First-principles data

We ran r2SCAN on Mg₂SnHg₂S₅ (R3m) (at a pressure of 12 GPa) and found that its volume is 18.0 Å³ per atom. We ran PET-OMat-S (machine-learned potential) on Ta₂Cr₃Fe (R-3m) and found that its lowest optical phonon at the zone centre (negative if imaginary) is 133.7 cm⁻¹. We ran optB86b-vdW on Cr₆C₅ (C2/m) and found that its calculated band gap is 0.00 eV. When Co₂Sn₃ (P-4c2) is calculated with PBEsol (remark: doubtful), the spin polarisation near the Fermi level is -11.36 % and the largest spin moment on one atom is 0.500 μB. When CrGa (Pm-3m) is calculated with HSEsol, the largest spin moment on one atom is 3.651 μB. When BaSrScHfO₆ (F-43m) is calculated with BLYP, the density of states within about 0.2 eV of the Fermi level is 0.682 states/eV per atom. We ran r2SCAN on CaGa₂ (P6/mmm) (remark: doubtful: it relaxed to a cell whose proportions differ from the given one's by over 8%) and found that its density of states within about 0.2 eV of the Fermi level is 0.433 states/eV per atom and its mean Fermi velocity is 6.007 10⁵ m/s. We ran PBEsol on Co₂Cu₃ (R-3m) and found that its density of states within about 0.2 eV of the Fermi level is 0.548 states/eV per atom, its spin polarisation near the Fermi level is -41.16 %, its shear modulus (Hill average) is 78.65 GPa, its Young's modulus (Hill average) is 207.8 GPa, its elastic constant C11 is 337.4 GPa and its elastic constant C12 is 143.6 GPa. We ran r2SCAN+D3(BJ) on Se₂O (C2) and found that its density is 4.825 g/cm³, its mean distance to the nearest neighbour is 1.870 Å, its lattice constant a is 6.766 Å, its lattice constant b is 4.111 Å, its lattice constant c is 4.305 Å and its β of the conventional cell is 90.45 °. We ran BEEF-vdW on FeAg2ZnO4 (P2/m) (spins up-up-down) and found that its magnetic moment is 0.08 μB per atom. When Tl₃BiTe₄ (I4/mmm) is calculated with r2SCAN, the volume is 33.7 Å³ per atom. When Pb2CPNIBr (Pm) is calculated with LDA, the calculated smallest direct gap is 1.786 eV. We ran PBEsol on YAuOTe (Cmme) and found that its volume is 20.3 Å³ per atom. We ran PET-MAD-S 1.6 (machine-learned potential) on Pt6Ga8Si (R-3) and found that its elastic constant C44 is 49.98 GPa, its Poisson's ratio (Hill average) is 0.363, its longitudinal speed of sound in a polycrystal is 4.089 km/s, its transverse speed of sound in a polycrystal is 1.896 km/s and its elastic Debye temperature is 251.0 K. When RePt3O6 (Cmmm) (on the lattice of MnPt3O6) is calculated with r2SCAN, the mean distance to the nearest neighbour is 2.036 Å. We ran GW (G0W0 from r2SCAN) on CS₂ (P4₂/mnm) and found that its calculated smallest direct gap is 5.460 eV. We ran PBEsol on RbLiSe (P4/nmm) (-1.2% uniaxial strain along [100]) and found that its volume is 25.6 Å³ per atom. When In₂AlGaTe₄ (Cm) is calculated with PBEsol, the mean distance from the Te site to its 2 nearest neighbours is 2.648 Å. When HfCo₄Zn₂Ge (P4/mmm) (same cell size and shape as HfRu₄Zn₂Ge) is calculated with PBEsol+SOC, the magnetic moment is 0.04 μB per atom. We ran rVV10 on C₂₂H₁₂S₂ (P2₁) (at a pressure of 4 GPa) and found that its hole mass (harmonic mean over directions) is 1.769 m_e. When Ag₃Cd₂BiO₆ (C2/m) is calculated with AM05, the density of states within about 0.4 eV of the Fermi level is 0.242 states/eV per atom. We ran r2SCAN on Ga₇PAs₄Sb₂ (R3m) (same cell size and shape as In₇PAs₄Sb₂) and found that its bulk modulus is 19 GPa. When CuAg₄Zn₄ (I4/mmm) is calculated with HSE06, the density of states within about 0.2 eV of the Fermi level is 0.224 states/eV per atom. We ran vdW-DF3-opt1 on ZrTiSe₂Te₂ (P-3m1) and found that its density of states within about 0.2 eV of the Fermi level is 0.324 states/eV per atom.